Simulation summary

According to r2SCAN meta-GGA, tetragonal NaNH$_{2}$ [I$\bar{4}$, tetragonal] has a calculated bandgap energy of 2.52 eV. At the HSE06 hybrid DFT level, orthorhombic KPd$_{4}$F$_{4}$ [Cmmm, orthorhombic] shows a calculated bandgap energy of 0.00 eV. At the r2SCAN+U level, monoclinic Na$_{2}$Ni$_{2}$MnCl$_{8}$ [C2/m, monoclinic] shows a calculated bandgap energy of 2.71 eV. According to HSE06 hybrid DFT, NaBiHf2O6 [Imm2] has a calculated bandgap energy of 4.32 eV. At the HSE06 hybrid DFT level, LuMg2InTe5 [P3m1] shows a calculated bandgap energy of 0.45 eV. At the r2SCANh level, rhombohedral NaLiGeF$_{6}$ [R3, rhombohedral] shows a calculated bandgap energy of 8.58 eV. According to HSE06 hybrid DFT, Mg2AlTaN4 [P2/m] has a calculated bandgap energy of 1.60 eV. According to HSE06 hybrid DFT, orthorhombic Cs$_{4}$NaAu$_{5}$ [Amm2, orthorhombic] has a calculated bandgap energy of 0.32 eV. At the r2SCAN meta-GGA level, tetragonal Li$_{2}$NbH$_{7}$ [I4/mmm, tetragonal] shows a calculated bandgap energy of 1.81 eV. According to r2SCAN meta-GGA, orthorhombic BaMnAsP [Imm2, orthorhombic] has a calculated bandgap energy of 0.18 eV. According to r2SCAN meta-GGA, NiPdO2 [P63/mmc] has a calculated bandgap energy of 0.00 eV. According to HSE06 hybrid DFT, rhombohedral CdZnTe$_{2}$ [R3m, rhombohedral] has a calculated bandgap energy of 1.61 eV.